Calculated properties

Within PBEsol ΔSCF on r²SCAN+rVV10 geometries, a surface Mo atom (bonded to 2 O and 10 Mo, and to N of the adsorbate; 1.0 Å below the adsorbate-free surface's top heavy atom) beside intact adsorbed Ti(NMe2)4 on (110) surface of molybdenum with a 2×1 superstructure of oxygen in threefold hollows at half-monolayer coverage (adsorption density 0.89 nm⁻²) (remark: its lab check passed, but had no case like this; at best metastable, as a reacted form is lower) is found to have a core-level Mo 3d5/2 binding energy (from the Fermi level, calibrated to one measured line) of 228.31 eV and a core-level Mo 3d5/2 binding-energy shift (relative to the substrate's own line) of 0.41 eV.